Simulation summary

Formula, System, Theory, Remark, ¹⁷O quadrupolar coupling constant C_Q [MHz]
amorphous form of InGaZnO4, "O atom (bonded to 2 In and 1 Ga at 1.80 to 2.39 Å), melt-quench model no. 3, without defects", LAK on r2SCAN geometries, such values missed their lab check; a learned potential made the glass, 4.00